First-principles data

Q: What does r2SCAN give for hexagonal ordered Mg0.75Zn0.25O in P-6m2, hexagonal (+1.5% (0001) biaxial strain)?
A: The (0001) out-of-plane strain is -1.054 %.

Task: estimate the r2SCAN result for Hf2Mn3Ga in R-3m (+0.5% biaxial strain in the (0001) plane).
Answer: (0001) out-of-plane strain -0.387 %

Q: What does PBEsol give for rhombohedral ordered Sc0.5In0.5N in R-3m, rhombohedral (+0.75% (0001) biaxial strain)?
A: The (0001) out-of-plane strain is -0.399 %.

Q: What does r2SCAN+D3(BJ) give for Sn2TiS2Se4 in P-3m1 (-1.5% biaxial strain in the (0001) plane)?
A: The (0001) out-of-plane strain is 0.955 %.

Q: What does r2SCAN give for hexagonal molybdenum phosphide (+1% (0001) biaxial strain)?
A: The (0001) out-of-plane strain is -0.575 %.

Q: What does r2SCAN give for ScGaZnO4 in R3m (+1.5% biaxial strain in the (0001) plane)?
A: The (0001) out-of-plane strain is -1.400 %.

Task: estimate the r2SCAN result for hexagonal titanium arsenide (TiAs) in P-6m2, hexagonal (-2% (0001) biaxial strain).
Answer: (0001) out-of-plane strain 1.257 %

Q: What does r2SCAN give for rhombohedral In3Ga2As4Sb in R3m, rhombohedral (-1% (0001) biaxial strain)?
A: The (0001) out-of-plane strain is 0.537 %.